{"compound": "YS2H2I", "space_group": "P21/m", "method": "HSE06 hybrid DFT", "calculated energy band gap [eV]": 3.12}